formula  space group  system  functional  result
molybdenum zirconium titanium oxide MoZrTi2O8  P422, tetragonal  -  PBEsol+DMFT  largest long-lived d-shell local moment in the paramagnetic state 1.801 μB; largest instantaneous d-shell magnetic moment 2.155 μB
Cr-Fe-Pt compound CrFe2Pt  I-4m2, tetragonal  -  PBEsol+DMFT  largest long-lived d-shell local moment in the paramagnetic state 1.455 μB; largest instantaneous d-shell magnetic moment 2.356 μB; ratio of the quasiparticle effective mass to the band mass 2.659
Rh-Co compound Rh5Co  P-3m1, trigonal  -  PBEsol+DMFT  largest long-lived d-shell local moment in the paramagnetic state 0.959 μB; largest instantaneous d-shell magnetic moment 1.748 μB; ratio of the quasiparticle effective mass to the band mass 1.623
MnFe5GeGa  Amm2, orthorhombic  uniaxial [010] strain of +1%  PBEsol+DMFT  largest long-lived d-shell local moment in the paramagnetic state 2.195 μB; largest instantaneous d-shell magnetic moment 2.781 μB
strontium yttrium iron oxide Sr2YFe3O9  P-3m1, trigonal  -  PBEsol+DMFT  largest long-lived d-shell local moment in the paramagnetic state 4.014 μB; largest instantaneous d-shell magnetic moment 4.135 μB
Ru-Co-Cu-Al compound RuCo3CuAl3  P4mm, tetragonal  -  PBEsol+DMFT  largest long-lived d-shell local moment in the paramagnetic state 1.231 μB; largest instantaneous d-shell magnetic moment 1.717 μB; ratio of the quasiparticle effective mass to the band mass 3.115
V-Mo compound VMo2  P-3m1, trigonal  -  PBEsol+DMFT  largest long-lived d-shell local moment in the paramagnetic state 0.135 μB; largest instantaneous d-shell magnetic moment 1.850 μB; ratio of the quasiparticle effective mass to the band mass 1.159
cubic V3Si  -  applied [110]–[001] shear of +2.25%  PBEsol+DMFT  largest long-lived d-shell local moment in the paramagnetic state 0.309 μB; largest instantaneous d-shell magnetic moment 1.874 μB; ratio of the quasiparticle effective mass to the band mass 1.301
Nb-Fe-Ir-Ni compound NbFeIrNi  Pmmm, orthorhombic  -4.5% (001) biaxial strain  PBEsol+DMFT  largest long-lived d-shell local moment in the paramagnetic state 0.684 μB; largest instantaneous d-shell magnetic moment 1.854 μB; ratio of the quasiparticle effective mass to the band mass 1.735
chromium tantalum zirconium carbide Cr2TaZrC4  P2/m, monoclinic  at the lattice parameters of Cr2TaNbC4  PBEsol+DMFT  largest long-lived d-shell local moment in the paramagnetic state 1.277 μB; largest instantaneous d-shell magnetic moment 2.252 μB; ratio of the quasiparticle effective mass to the band mass 2.410
iron cobalt aluminum germanide Fe2Co4AlGe  P4/nmm, tetragonal  -  PBEsol+DMFT  largest long-lived d-shell local moment in the paramagnetic state 2.576 μB; largest instantaneous d-shell magnetic moment 2.769 μB
LiMnPO  Pmma  -  PBEsol+DMFT  largest long-lived d-shell local moment in the paramagnetic state 3.109 μB; largest instantaneous d-shell magnetic moment 3.348 μB